According to r²SCAN, interstitial C near the interface of nitrided SiO2 on the polar faces of 4H-SiC (1.2 Å into the amorphous SiO2 from interface 1, the Si face, (0001), of 4H-SiC against nitrided SiO2, bonded to 1 C + 1 H at charge +2, bonded to 1 C + 1 H + 2 Si at charge -2) (remark: one site in one model; the defect moves or rebonds away from this site; the same calculation in HSE06 missed its lab check) has a transition level above valence band of 4H-SiC (+1/0) of 0.56 eV.